First-principles data

Calculations on tantalum vanadium nitride (TaV$_2$N$_3$) in R32, No. 155 with HSE06 yield a theoretical electronic band gap of 0.00 eV.